Computed values

Mg4NiO5 (space group Fdd2)
functional: DFT (r2SCAN)
atomic volume: 9.4 Å3/atom

CsPd2Te3 (space group R-3m)
functional: r²SCAN+rVV10
density ρ: 6.26 g/cc
energy above the convex hull of competing phases: 12 meV/atom
cohesive energy: 3.50 eV per atom

Sc12Ti12Ta8C31 (space group Pm-3m)
functional: DFT (r2SCAN)
G-modulus: 173 GPa
modulus of elasticity: 418 GPa

BiReO5 (space group P212121)
functional: DFT (r2SCAN)
density ρ: 6.29 g/cc
energy above the convex hull of competing phases: -14 meV/atom
cohesive energy: 5.04 eV per atom

tungsten sulfide selenide (WSeS) (space group P-3m1), (0001) face
functional: r²SCAN+D4
ionization energy: 5.80 eV

ordered CsTe0.5Se1.5 (space group P213)
functional: r²SCAN+rVV10
ΔH_f: -0.87 eV per atom

CsTa8Te12 (space group P-1)
functional: r²SCAN+rVV10
bulk modulus: 22 GPa

Ba4CeMn3(PO4)8 (space group C2/m)
functional: hybrid DFT (HSE06)
ΔH_f: -2.54 eV per atom